{"compound": "intermetallic LaGa₂", "space_group": "P6/mmm, #191", "method": "HISS", "lowest optical phonon at the zone centre (negative if imaginary) [cm⁻¹]": 72.84}
{"compound": "intermetallic ZrMo₂", "space_group": "Fd3̄m, #227", "system": "fixed ZrCo₂ cell", "method": "DFT (PBEsol)", "lowest optical phonon at the zone centre (negative if imaginary) [cm⁻¹]": 135.1}
{"compound": "scandium bismuth telluride (ScBiTe)", "space_group": "P4/nmm, #129", "method": "HISS", "lowest optical phonon at the zone centre (negative if imaginary) [cm⁻¹]": 40.84}
{"compound": "LuOH", "space_group": "F-43m", "method": "r2SCAN meta-GGA", "lowest optical phonon at the zone centre (negative if imaginary) [cm⁻¹]": 350.9}